With r2SCAN (VASP), we obtain for Sc substituting for B at the (111) coherent twin boundary in cubic boron arsenide in F-43m, no. 216 (a rotation twin, charge 0) a relaxation volume at a bulk-like site far from the fault plane of 18.8 Å³.
Calculations on F on C's site next to Ga on Si's site in 4H-SiC in P63mc (in its lowest form at each charge) with DD-r2SCAN (remark: not checked against measurements) yield a relaxation volume in charge state 0 of 8.2 Å³, a slope of the defect formation energy versus biaxial strain in the (001) plane (tensile positive) for charge state 0 of -70 meV/%, a dE_f/dε for uniaxial stress ∥ [100] (ε > 0 in tension, q = 0, min. over orientations) of -71 meV/% and a strain sensitivity of the defect formation energy under [100] uniaxial tensile stress, signed maximum over orientations (q = 0) of 59 meV/%.